compound & case & method & remark & energy relative to adsorbed F [eV] \\
\hline
subsurface F interstitial in W(110) & the most weakly bound atom of an adsorbed layer of 5.3 F atoms/nm² (3 per cell), with the others left on the surface, most stable site 2.15 to 4.3 Å deep & rev-vdW-DF2 & this method missed its lab check on pure metals & 6.27 \\
F incorporated interstitially just under the mixed Al–Sc termination of Al₃Sc(111) & the most weakly bound atom of an adsorbed layer of 4.6 F atoms/nm² (4 per cell), with the others left on the surface, most stable site 2.15 to 4.3 Å deep & BEEF-vdW on rescaled rev-vdW-DF2 geometries & the same calculation in rev-vdW-DF2 missed its lab check on pure metals & 2.43 \\
subsurface F interstitial in Ir(111) & the most weakly bound atom of an adsorbed layer of 10.3 F atoms/nm² (6 per cell), with the others left on the surface, most stable site 2.15 to 4.3 Å deep & RPBE on rescaled rev-vdW-DF2 geometries & the same calculation in rev-vdW-DF2 missed its lab check on pure metals & 6.12 \\
subsurface F interstitial in Rh(111) & the most weakly bound atom of an adsorbed layer of 10.6 F atoms/nm² (6 per cell), with the others left on the surface, most stable site 2.15 to 4.3 Å deep & rev-vdW-DF2 & this method missed its lab check on pure metals; metastable, as a structure with a displaced host atom lies lower & 4.60 \\
interstitial F atom beneath the C54-TiSi₂(111) surface with Si termination & axes a < b < c, the most weakly bound atom of an adsorbed layer of 10.3 F atoms/nm² (7 per cell), with the others left on the surface, most stable site up to 2.15 Å deep & r2SCAN+rVV10 on rescaled rev-vdW-DF2 geometries & the same calculation in rev-vdW-DF2 missed its lab check on pure metals; the clean surface is partly reconstructed; the layer reconstructs the surface, and other reconstructions may be lower & 4.14 \\
subsurface F (interstitial) at stepped Mo(321) & the most weakly bound atom of an adsorbed layer of 5.4 F atoms/nm² (3 per cell), with the others left on the surface, most stable site 2.15 to 4.3 Å deep & RPBE on rescaled rev-vdW-DF2 geometries & the same calculation in rev-vdW-DF2 missed its lab check on pure metals & 6.03 \\